1. Sn in CHA-type silica with 3 Ge: the DFT code (rVV10) binding of H2O 79.4 kJ/mol, density 1.92 g/cm³, largest sphere that passes 3.6 Å